- gaseous SO2, name: sulfur dioxide: B2GP-PLYP-D3(BJ)//ωB97X-D3(BJ) (remark: not checked against measurements) adiabatic IP 12.23 eV, VEA 0.75 eV, VDE of the anion 1.37 eV
- capture of a free electron by vapor-phase SnH3(NH2) with dissociation to SnH3⁻ + NH2: PBE0-D3(BJ)//ωB97X-D3(BJ) (remark: not checked against measurements) reaction threshold energy from thermochemistry at 0 K 1.19 eV